Simulation summary

Compound  Space group  Case  Theory  Remark  Calculated band gap [eV]  measured
Ta4N2PAs  P-6m2  on the lattice of V4N2PAs  HSE  -  0.0  -
Ge4C  R3m  -  r2SCAN+SOC  -  0.0  -
CuSnO2  P63/mmc  -  r²SCAN  -  0.0  -
ordered Ba1.5Sr0.5Ag2Te3  Cm  -  OFR2  -  1.4  -
CGe2Si5  I-42m  +1.5% shear strain between [110] and [001]  GGA-PBEsol  doubtful: the gap is so narrow that the bands may be crossed or inverted  0.0  -
Hg5MgS4Te2  P3m1  -  HSE  -  0.0  -
ordered AlAs0.75Sb0.25  Pmm2  -  GGA-PBEsol  -  0.7  -
InGa4P3As2  R3m  -  MN12-SX  -  1.4  -
aluminum tetraoxycarbide  Cmc21  +2% uniaxial strain along [010], other dimensions held  DD-RSH-CAM  -  6.7  -
AlB2N3  P3m1  -0.5% uniaxial strain along [11-20]  M06-2X  -  7.2  -
CaPbHf2O6  Imm2  +3% biaxial strain in the (100) plane  BLYP  -  3.3  -
LaInSc2Te2  P4mm  -  vdW-DF2  -  0.0  -
hafnium disilicide  Cmcm  on the lattice of NbSi2  HSE  -  0.0  unstrained HfSi2 (Cmcm): band gap = 0 eV (metallic, no gap)
Ca2LaAl9  R-3m  -  HSE  -  0.0  -
YZn3N3  P63/mmc  -  HSE  -  1.8  -
tungsten dioxide  Fm-3m  -  WC  -  0.0  -
ordered AgInSe1.5S0.5  Pm  +2% uniaxial strain along [010], other dimensions held  optB86b-vdW  -  0.0  -
Mo2P3  P-6m2  -  HISS  -  0.0  -
hexagonal cadmium sulfide  -  -1.5% uniaxial strain along [1-100], other dimensions held  r²SCAN  -  1.6  unstrained CdS (wurtzite, P63mc): band gap = 2.42 eV (at Γ)
As2Se3  R-3m  +1.2% biaxial strain in the (0001) plane  HSE06+D3  -  0.7  unstrained As2Se3 (amorphous): optical gap = 1.76 eV (Tauc plot)
nitrogen dioxide  Im-3  at 4 GPa  HSE06+D3  -  4.5  -
CaVB4  P6/mmm  -  r2SCAN-L  -  0.0  -
InAl2BN4  P-42m  +1% biaxial strain in the (001) plane  HSE03  -  3.0  -
dehydroxylated pyrophyllite (Al2Si4O11)  -  -  GW (G0W0 from r2SCAN)  -  7.4  -